{"formula": "C", "sg": "Fd-3m", "case": "Y on C's site", "xc": "HSE06 hybrid DFT", "remark": "not converged with the cell's size; not checked against measurements", "zero phonon line (electron capture at charge 0) [eV]": 2.94, "relaxation energy (electron capture at charge 0) [eV]": 0.35, "mean phonon energy (electron capture at charge 0) [meV]": 71, "lower bound on the Huang Rhys factor (electron capture at charge 0)": 5.0, "classical barrier to nonradiative capture (electron capture at charge 0) [eV]": 4.72, "emission peak if radiative (electron capture at charge 0) [eV]": 2.58}
{"formula": "Mo", "sg": "Im-3m", "case": "Pd on Mo's site at the top of the slip by 1/2[11-1] on (112)", "xc": "PBEsol on r2SCAN geometries", "remark": "not checked against measurements", "segregation energy (on the site nearest the fault plane, negative if bound) [eV]": -0.990}
{"formula": "Si-O bond breaking (Sn silicate cluster: Si(OH)3-OSn(OH)3, attacking species: H2O, solvent: water)", "case": "associative pathway in pure water, 3 extra explicit H2O", "xc": "PBE0-D3(BJ)/SMD//B3LYP-D4", "remark": "this method missed its lab check; the metal has fewer neighbors than in many solids, so may react far more easily than its film; the metal may hold too few waters; forms with a further bridge, which can be much lower, were left out", "Gibbs energy barrier at 25 °C (largest rise from the reactants or any minimum reached first) [kJ/mol]": 66.7, "log10 of the Eyring rate per bond in s⁻¹ (25 °C, in pure water)": 1.1}
{"formula": "ZnO (space group P63mc) doped with 2.6×10²¹ cm⁻³ Ga (6.25% of the Zn sublattice)", "case": "neutral dopants on a regular lattice, r2SCAN cell of the dopant-free crystal, SOC off", "xc": "TASK on r2SCAN geometries", "remark": "not checked against measurements", "calculated band gap of the undoped host [eV]": 2.068}